1. LaIrPt in Imma: optB88-vdW (remark: without LO-TO splitting) top optical phonon 195 cm-1
2. Pt1 S6 Sn1 Ti1 in No. 146: vdW-DF-C09 (remark: without LO-TO splitting) top optical phonon 333 cm-1
3. Al3 Ga3 S3 Se2 Te1 in No. 157, +2% biaxial strain in the (0001) plane, other dimensions held: r2SCAN+D3(BJ) (remark: without LO-TO splitting) top optical phonon 412 cm-1
4. Al2 As1 Ga3 P4 in No. 160: r²SCAN (remark: without LO-TO splitting) top optical phonon 460 cm-1
5. Ag1 Cs3 K2 Sb2 in No. 166, -3% biaxial strain in the (0001) plane: GGA-PBEsol (remark: without LO-TO splitting) top optical phonon 180 cm-1
6. N1 Pt1 Ti3 in No. 221, on the lattice of Cr3PtN: HSE (remark: without LO-TO splitting) top optical phonon 952 cm-1
7. Lu2 Ni3 Ru1 in No. 166, -3.6% biaxial strain in the (10-10) plane: HSE (remark: without LO-TO splitting) top optical phonon 308 cm-1
8. antiperovskite Ca3SnO in No. 221, +0.75% biaxial strain in the (111) plane: HSE (remark: without LO-TO splitting) top optical phonon 286 cm-1
9. Sn5S2Se3 in R-3m, on the lattice of Pb5S2Se3: r²SCAN (remark: without LO-TO splitting) top optical phonon 200 cm-1
10. In2SbBi in P-4m2: PET-OMAD-S (machine-learned potential) (remark: without LO-TO splitting) top optical phonon 167 cm-1
11. Pt2 Rh1 Zn1 in No. 65, -4.5% biaxial strain in the (001) plane, other dimensions held: PET-OMat-S (machine-learned potential) (remark: without LO-TO splitting) top optical phonon 278 cm-1
12. Bi3 In1 Se6 in No. 160: PET-OMAD-S+D3(BJ) (machine-learned potential) (remark: without LO-TO splitting) top optical phonon 194 cm-1
13. MgZnSeTe in R3m: PET-OMAD-S (machine-learned potential) (remark: without LO-TO splitting) top optical phonon 268 cm-1
14. Ge1 O8 Si1 Zr2 in No. 82: r²SCAN (remark: without LO-TO splitting) top optical phonon 858 cm-1
15. Sc4NbTe4 in C2/m: GGA-PBEsol (remark: without LO-TO splitting) top optical phonon 238 cm-1
16. Ni1 Rh1 Zr6 in No. 200: MACE-MPA-0 (machine-learned potential) (remark: without LO-TO splitting) top optical phonon 164 cm-1